{"compound": "Bi₃SbTe₆", "space_group": "R3̄m, #166", "system": "arsenic replacing tellurium, at the 6c position of the ordered alloy, a site surrounded by 3 Bi at 3.07 Å on average, with chemical potentials set to their elemental values", "method": "HSE", "remark": "not checked against measurements", "formation energy with Fermi level in mid gap [eV]": 0.71, "most stable charge with Fermi level in mid gap [e]": -1, "formation energy with Fermi level at valence band top (charge -1) [eV]": 1.07}
{"compound": "ordered Mg₀.₁₂₅Zn₀.₈₇₅Se", "space_group": "F4̄3m, #216", "system": "gadolinium replacing magnesium, ordered alloy, elemental reference states for all atomic chemical potentials", "method": "r²SCAN with HSE06 band edges", "remark": "the guest's 4f shell is frozen; not checked against measurements", "formation energy with Fermi level in mid gap [eV]": -0.66, "most stable charge with Fermi level in mid gap [e]": 1}